Calculated properties

GW (G0W0 from r2SCAN) gives Ba2CuWO6 (I4/mmm) a quasiparticle renormalization factor Z at the VBM of 0.68 and a quasi-particle pole strength at the conduction band bottom of 0.65. r2SCAN+rVV10 predicts that C₄H₈N₂O₅ (P2₁/c) has a shortest H–O distance of 0.97 angstrom, a shortest H–N distance of 1.04 angstrom, a shortest C–H distance of 1.09 angstrom and a shortest C–O distance of 1.22 angstrom.